Calculated properties

Experiment gives In2O3 (Ia-3) an electron affinity of 4.5 eV. The (0001) surface of corundum-type In<sub>2</sub>O<sub>3</sub> (R-3c) (t<sub>film</sub> = 9.7 Å) was studied in hybrid DFT (HSE06), where its E<sub>vac</sub> − E<sub>CBM</sub> equals 4.73 eV. Within PBE+D3(BJ), a sheet of In2SeS (P3m1) (2 layers) is found to have an E<sub>vac</sub> − E<sub>CBM</sub> of 4.53 eV. Within DFT (PBEsol), the (11-20) surface of In2AlNP2 (P3m1) (5.8 Å film) is found to have an E<sub>vac</sub> − E<sub>CBM</sub> of 4.51 eV. A sheet of Hf4TiSnS12 (P-1) (2 layers) was studied in r2SCAN+D3(BJ), where its E<sub>vac</sub> − E<sub>CBM</sub> equals 5.88 eV. Within DFT-LDA, the (100) surface of SiGe (Iba2) (6.8 Å film, hydrogen-capped) is found to have an E<sub>vac</sub> − E<sub>CBM</sub> of 3.80 eV. The (100) surface of In2AlAs2Sb (Imm2) (8.5 Å film) was studied in DFT (r2SCAN), where its E<sub>vac</sub> − E<sub>CBM</sub> equals 3.83 eV. The (110) surface of zinc blende AlP (t<sub>film</sub> = 3.9 Å) was studied in DFT (PBE), where its E<sub>vac</sub> − E<sub>CBM</sub> equals 3.74 eV. The (11-20) surface of Cd3SSeTe (P3m1) (6.6 Å film) was studied in DFT (PBE), where its E<sub>vac</sub> − E<sub>CBM</sub> equals 4.10 eV. The (010) surface of magnesium zinc oxide (MgZnO<sub>2</sub>) (Pmc2<sub>1</sub>) (t<sub>film</sub> = 16.8 Å) was studied in HSE06@PBE, where its E<sub>vac</sub> − E<sub>CBM</sub> equals 3.23 eV. Experiment gives MgO (Fm-3m) an electron affinity of 1 eV. Within DFT (PBE), the (001) surface of MgO (Fm-3m) (10.4 Å film) is found to have an E<sub>vac</sub> − E<sub>CBM</sub> of 1.43 eV. Experimentally, PbSe (Fm-3m) has an electron affinity of 4.2 eV. Within rev-vdW-DF2, a sheet of lead selenide (PbSe) (Cmcm) (number of layers: 3) is found to have an E<sub>vac</sub> − E<sub>CBM</sub> of 3.66 eV. In the lab, Ga2O3 (C2/m) shows an electron affinity of 4 eV (approximate). Within PBE+D3(BJ), the (0001) surface of α-Ga2O3 (R-3c) (9.1 Å film) is found to have an E<sub>vac</sub> − E<sub>CBM</sub> of 4.21 eV. A sheet of GaSe was studied in PBE+D3(BJ), where its E<sub>vac</sub> − E<sub>CBM</sub> equals 3.65 eV. The (11-20) surface of indium gallium aluminum arsenide (In<sub>3</sub>GaAlAs<sub>5</sub>) (R3m) (t<sub>film</sub> = 8.4 Å) was studied in TPSS, where its E<sub>vac</sub> − E<sub>CBM</sub> equals 3.87 eV. The (100) surface of indium gallium nitride (In<sub>2</sub>GaN<sub>3</sub>) (Cmc2<sub>1</sub>) (t<sub>film</sub> = 15.6 Å) was studied in DFT (PBEsol), where its E<sub>vac</sub> − E<sub>CBM</sub> equals 4.86 eV. Within DFT (r2SCAN), the (010) surface of aluminum niobium oxide (AlNbO<sub>4</sub>) (Pbcn) (t<sub>film</sub> = 11.3 Å) is found to have an E<sub>vac</sub> − E<sub>CBM</sub> of 3.92 eV. The neutral V<sub>Se</sub> defect (site 2 of 3) in a sheet of Sb<sub>2</sub>Se<sub>3</sub> (periodic cell with 30 atoms) was studied in WC, where its E<sub>vac</sub> − E<sub>CBM</sub> equals 4.45 eV. Within optB88-vdW, the (010) surface of HfTiO4 (Pc) (15.8 Å film) is found to have an E<sub>vac</sub> − E<sub>CBM</sub> of 5.09 eV. Within DFT (r2SCAN), the (110) surface of Mg3ZnO4 (P4/mmm) (8.5 Å film) is found to have an E<sub>vac</sub> − E<sub>CBM</sub> of 1.93 eV. Within DFT (PBE), the neutral S<sub>Mo</sub> defect in a sheet of molybdenum sulfide (MoS<sub>2</sub>) (periodic cell with 36 atoms) is found to have an E<sub>vac</sub> − E<sub>CBM</sub> of 5.03 eV. Within DFT (PBEsol), the neutral V<sub>S</sub> defect in a sheet of tin sulfide (SnS<sub>2</sub>) (periodic cell with 36 atoms) is found to have an E<sub>vac</sub> − E<sub>CBM</sub> of 5.15 eV. Measurements on GaP (cubic, F-43m) find an electron affinity of 4 eV. The (11-20) surface of wurtzite GaP (P6<sub>3</sub>mc) (t<sub>film</sub> = 7.7 Å) was studied in DFT (PBEsol), where its E<sub>vac</sub> − E<sub>CBM</sub> equals 3.88 eV. Within RPBE, the (100) surface of In<sub>2</sub>PBr (Pmn2<sub>1</sub>) (t<sub>film</sub> = 6.2 Å) is found to have an E<sub>vac</sub> − E<sub>CBM</sub> of 4.17 eV. Within r2SCAN+D3(BJ), the (10-10) surface of Mg2SnS3 (P-3m1) (6.6 Å film) is found to have an E<sub>vac</sub> − E<sub>CBM</sub> of 3.44 eV.